DFT results

coincidence interface of Ru(0001) with Al-terminated α-Al2O3(0001), 3:1 heterointerface supercell, azimuthal angle 30°, misfit strain of -1.6% and -1.6% accommodated in Al2O3 by r²SCAN+rVV10 (remark: not checked against measurements; an idealized interface; its electronic or magnetic state is unsure) -> work of cleaving inside the Ru, leaving its interfacial layer attached 6.69 J/m²
the coincidence interface of Ru(0001) with TiN(001), matched at 16:11 surface cells, rotated by 4.3°, TiN strained by 3.1% and -0.2% by DFT (PBEsol) (remark: not checked against measurements; an idealized interface; its electronic or magnetic state is unsure) -> work of cleaving inside the Ru, leaving its interfacial layer attached 5.50 J/m²